Computed values

## bare m-HfO$_{2}$($\bar{1}$11) surface, surface Hf atom (bonded to 6 O, and to O and C of the adsorbate; 0.9 Å below the adsorbate-free surface's top heavy atom) beside intact adsorbed CO2, at a coverage of 0.76/nm²
HSE06 ΔSCF on r2SCAN+rVV10 geometries results
remark: its lab check passed, but had no case like this; less sure for a transition metal in a compound
core-level Hf 4f7/2 binding-energy shift (relative to the substrate's own line): 0.34 eV